Within HSE06 ΔSCF on r2SCAN+rVV10 geometries, a surface Hf atom (bonded to 6 O, and to O of the adsorbate; 1.9 Å below the adsorbate-free surface's top heavy atom) beside the adsorbed product of the step O-W(NtBu)2(NMe2)* + H2O → O-W(NtBu)2(OH)* + HNMe2 (earlier: W(NtBu)2(NMe2)2 binds at O-H and loses NMe2 as HNMe2) on hydroxyl-covered monoclinic HfO₂(1̄11) with OH densities of 2.3 nm⁻² (terminal) and 2.3 nm⁻² (bridging) (adsorbed at an areal density of 0.76/nm²) (remark: its lab check passed, but had no case like this; its calibration, in a metal, may not carry over; the product may have lower forms; less sure for a transition metal in a compound) is found to have a Hf 4f7/2 core-level binding energy (CLBE, from the surface's pre-adsorption vacuum level, aligned to one measured peak) of 21.27 eV.